compound, system, functional, remark, ground-state IAO charge of Si [e]
atomistic model 4 of SiO2 on the (001) surface of silicon, Si atom (bonded to 4 Si at 2.35 to 2.36 Å; 9.0 Å into the Si from the interface) in a stack, hybrid DFT (HSE06), one small model of the interface, 0.00